Relaxed structures from a DFT study of these cases:
- Ga in place of one Ti atom 0.2 Å below the TiN(100) surface
- Ga in place of one Ti atom 2.2 Å below the TiN(100) surface
- Ga in place of one Ti atom 4.2 Å below the TiN(100) surface

They can include metastable forms, forms that only their symmetry keeps from distorting, and reference structures, such as a clean host or a free molecule. Many lattices were held, and may come from another functional. Learned potentials proposed many of the starting structures, and made any amorphous part.

A slab (1 Ga, 48 N and 47 Ti atoms), relaxed in rev-vdW-DF2 with the first 32 atoms held:
96
Lattice="8.4645 0 0 0 8.4645 0 0 0 24.1" pbc="T T F"
N 0 0 5.5
Ti 2.116 0 5.5
N 4.232 0 5.5
Ti 6.348 0 5.5
Ti 0 2.116 5.5
N 2.116 2.116 5.5
Ti 4.232 2.116 5.5
N 6.348 2.116 5.5
N 0 4.232 5.5
Ti 2.116 4.232 5.5
N 4.232 4.232 5.5
Ti 6.348 4.232 5.5
Ti 0 6.348 5.5
N 2.116 6.348 5.5
Ti 4.232 6.348 5.5
N 6.348 6.348 5.5
Ti 0 0 7.616
N 2.116 0 7.616
Ti 4.232 0 7.616
N 6.348 0 7.616
N 0 2.116 7.616
Ti 2.116 2.116 7.616
N 4.232 2.116 7.616
Ti 6.348 2.116 7.616
Ti 0 4.232 7.616
N 2.116 4.232 7.616
Ti 4.232 4.232 7.616
N 6.348 4.232 7.616
N 0 6.348 7.616
Ti 2.116 6.348 7.616
N 4.232 6.348 7.616
Ti 6.348 6.348 7.616
N 0 0 9.738
Ti 2.116 -0.001 9.718
N 4.232 0 9.738
Ti -0.001 2.116 9.718
N 2.116 2.116 9.737
Ti 4.233 2.116 9.718
N 6.348 2.116 9.735
N 0 4.232 9.738
Ti 2.116 4.233 9.718
N 4.232 4.232 9.738
Ti 6.348 4.235 9.734
N 2.116 6.348 9.735
Ti 4.235 6.348 9.734
N 6.348 6.348 9.717
Ti 8.462 6.348 9.734
Ti 6.348 8.462 9.734
N 4.234 2.116 11.81
N 8.463 2.116 11.81
N 2.116 4.234 11.81
N 6.348 4.238 11.819
N 4.238 6.348 11.819
Ti 6.348 6.348 11.819
N 8.458 6.348 11.819
N 2.116 8.463 11.81
N 6.348 8.458 11.819
Ti 0.005 0.005 11.868
Ti 4.227 0.005 11.868
Ti 2.116 2.116 11.871
Ti 6.348 2.116 11.868
Ti 0.005 4.227 11.868
Ti 4.227 4.227 11.868
Ti 2.116 6.348 11.868
Ti 4.252 2.116 13.91
Ti 8.445 2.116 13.91
Ti 2.116 4.252 13.91
Ti 6.348 4.261 13.913
Ti 4.261 6.348 13.913
Ti 8.436 6.348 13.913
Ti 2.116 8.445 13.91
Ti 6.348 8.436 13.913
N 0.003 0.003 13.967
N 4.229 0.003 13.967
N 2.116 2.116 13.96
N 6.348 2.116 13.976
N 0.003 4.229 13.967
N 4.229 4.229 13.967
N 2.116 6.349 13.976
N 6.348 6.348 14.001
Ti 0.037 0.037 15.935
Ti 4.196 0.037 15.935
Ti 2.116 2.116 15.923
Ti 0.037 4.196 15.935
Ti 4.196 4.196 15.935
Ti 6.348 2.116 15.951
Ti 2.116 6.348 15.951
N 6.348 0.011 16.092
N 4.247 2.116 16.119
N 8.449 2.116 16.119
N 2.116 4.248 16.119
N 6.348 4.221 16.091
N 0.012 6.348 16.091
N 4.22 6.348 16.091
N 2.116 8.449 16.119
Ga 6.348 6.349 16.178

A slab (1 Ga, 48 N and 47 Ti atoms), relaxed in rev-vdW-DF2 with the first 32 atoms held:
96
Lattice="8.4645 0 0 0 8.4645 0 0 0 24.1" pbc="T T F"
N 0 0 5.5
Ti 2.116 0 5.5
N 4.232 0 5.5
Ti 6.348 0 5.5
Ti 0 2.116 5.5
N 2.116 2.116 5.5
Ti 4.232 2.116 5.5
N 6.348 2.116 5.5
N 0 4.232 5.5
Ti 2.116 4.232 5.5
N 4.232 4.232 5.5
Ti 6.348 4.232 5.5
Ti 0 6.348 5.5
N 2.116 6.348 5.5
Ti 4.232 6.348 5.5
N 6.348 6.348 5.5
Ti 0 0 7.616
N 2.116 0 7.616
Ti 4.232 0 7.616
N 6.348 0 7.616
N 0 2.116 7.616
Ti 2.116 2.116 7.616
N 4.232 2.116 7.616
Ti 6.348 2.116 7.616
Ti 0 4.232 7.616
N 2.116 4.232 7.616
Ti 4.232 4.232 7.616
N 6.348 4.232 7.616
N 0 6.348 7.616
Ti 2.116 6.348 7.616
N 4.232 6.348 7.616
Ti 6.348 6.348 7.616
N 0 0.001 9.737
Ti 2.119 0.003 9.716
N 4.232 0.003 9.736
Ti 6.346 0.003 9.716
Ti 0 2.116 9.726
N 2.119 2.116 9.736
Ti 4.232 2.116 9.704
N 6.345 2.116 9.736
N 0 4.232 9.737
Ti 2.119 4.229 9.716
N 4.232 4.229 9.736
Ti 6.346 4.229 9.716
Ti 0 6.348 9.727
N 2.117 6.349 9.737
Ti 4.232 6.349 9.726
N 6.348 6.349 9.737
N 0 2.116 11.814
Ti 2.085 2.116 11.847
Ti 6.38 2.116 11.847
N 2.113 4.235 11.813
N 6.352 4.235 11.813
Ti 4.233 4.264 11.847
N 0 6.349 11.812
N 4.233 6.349 11.814
Ti 4.233 8.434 11.847
N 2.113 8.462 11.813
N 6.352 8.462 11.813
Ti 0 0.011 11.862
N 4.233 2.116 11.853
Ti 0 4.222 11.862
Ti 2.127 6.349 11.862
Ti 6.338 6.349 11.862
Ti 0 2.116 13.911
Ga 4.233 2.116 13.945
Ti 2.089 4.26 13.914
Ti 6.376 4.26 13.914
Ti 0 6.349 13.909
Ti 4.233 6.349 13.911
Ti 2.089 8.437 13.914
Ti 6.376 8.438 13.914
N 0 0.007 13.964
N 4.233 0.031 13.961
N 2.147 2.116 13.961
N 6.319 2.117 13.961
N 0 4.226 13.964
N 4.233 4.202 13.961
N 2.124 6.349 13.964
N 6.342 6.349 13.964
Ti 0 0.005 15.943
Ti 2.096 2.117 15.939
Ti 6.369 2.117 15.939
Ti 0 4.228 15.943
Ti 4.233 4.253 15.939
Ti 2.121 6.349 15.943
Ti 6.344 6.349 15.943
Ti 4.233 8.445 15.939
N 2.117 0 16.116
N 6.349 0 16.116
N 0.001 2.117 16.118
N 4.233 2.117 16.08
N 2.117 4.233 16.116
N 6.349 4.233 16.116
N 0.001 6.349 16.115
N 4.233 6.349 16.118

A slab (1 Ga, 48 N and 47 Ti atoms), relaxed in rev-vdW-DF2 with the first 32 atoms held:
96
Lattice="8.4645 0 0 0 8.4645 0 0 0 24.1" pbc="T T F"
N 0 0 5.5
Ti 2.116 0 5.5
N 4.232 0 5.5
Ti 6.348 0 5.5
Ti 0 2.116 5.5
N 2.116 2.116 5.5
Ti 4.232 2.116 5.5
N 6.348 2.116 5.5
N 0 4.232 5.5
Ti 2.116 4.232 5.5
N 4.232 4.232 5.5
Ti 6.348 4.232 5.5
Ti 0 6.348 5.5
N 2.116 6.348 5.5
Ti 4.232 6.348 5.5
N 6.348 6.348 5.5
Ti 0 0 7.616
N 2.116 0 7.616
Ti 4.232 0 7.616
N 6.348 0 7.616
N 0 2.116 7.616
Ti 2.116 2.116 7.616
N 4.232 2.116 7.616
Ti 6.348 2.116 7.616
Ti 0 4.232 7.616
N 2.116 4.232 7.616
Ti 4.232 4.232 7.616
N 6.348 4.232 7.616
N 0 6.348 7.616
Ti 2.116 6.348 7.616
N 4.232 6.348 7.616
Ti 6.348 6.348 7.616
Ti 2.116 0.03 9.707
N 4.235 0.003 9.737
N 8.462 0.003 9.737
Ti 0.006 2.116 9.72
N 2.116 2.116 9.747
Ti 4.226 2.116 9.72
N 6.348 2.116 9.738
Ti 2.116 4.203 9.707
N 4.235 4.23 9.737
Ti 6.348 4.238 9.72
N 8.462 4.23 9.737
N 2.116 6.348 9.74
Ti 4.262 6.348 9.707
N 6.348 6.348 9.747
Ti 8.435 6.348 9.707
Ti 6.348 8.459 9.72
N 0.006 2.116 11.817
N 4.226 2.116 11.817
N 6.348 4.238 11.817
N 2.116 4.266 11.822
N 0.034 6.348 11.822
Ga 2.116 6.348 11.817
N 4.198 6.348 11.822
N 2.116 8.431 11.822
N 6.348 8.459 11.817
Ti 4.252 0.02 11.866
Ti 8.445 0.02 11.866
Ti 2.116 2.116 11.881
Ti 6.348 2.116 11.868
Ti 4.252 4.213 11.866
Ti 8.445 4.212 11.866
Ti 6.348 6.348 11.881
Ti 2.116 0.041 13.935
Ti 0.024 2.116 13.917
Ti 4.208 2.116 13.917
Ti 2.116 4.192 13.935
Ti 6.348 4.257 13.917
Ti 4.273 6.348 13.935
Ti 8.424 6.348 13.935
Ti 6.348 8.44 13.917
N 4.235 0.003 13.974
N 8.462 0.003 13.974
N 2.116 2.116 13.96
N 6.348 2.116 13.976
N 4.235 4.23 13.974
N 8.462 4.23 13.974
N 2.116 6.348 13.964
N 6.348 6.348 13.96
Ti 0.001 0 15.948
Ti 4.232 -0.001 15.948
Ti 2.116 2.116 15.948
Ti 6.348 2.116 15.942
Ti 0 4.233 15.948
Ti 4.232 4.233 15.948
Ti 6.349 6.348 15.948
Ti 2.116 6.348 15.961
N 6.348 0.001 16.119
N 4.234 2.116 16.119
N 8.463 2.116 16.119
N 2.116 4.247 16.114
N 6.348 4.231 16.119
N 0.014 6.348 16.114
N 4.218 6.348 16.114
N 2.116 8.45 16.114
